| compound | system | method | remark | result |
|---|---|---|---|---|
| gaseous CH3Si(O)(CH3)OCH3 | - | ωB97M-V//ωB97X-D3(BJ) | not checked against measurements | adiabatic ionization energy (the cation is rearranged) 5.98 eV |
| gaseous SiFClBr2 | name: dibromochlorofluorosilane | r2SCAN-D4//ωB97X-D3(BJ) | - | adiabatic ionization energy 10.46 eV |